- gaseous Hf(NH2)(NMe2), name: amido(dimethylamido)hafnium: ωB97M-V//ωB97X-D3(BJ) Hf 6s character of the orbital vacated on vertical ionization 61 %, Hf 5d character of the orbital vacated on vertical ionization 31 %, fraction of the vertically ionized orbital outside the occupied free-atom shells 5 %, rms radius of the orbital vacated by ionization without geometry relaxation 1.9 Å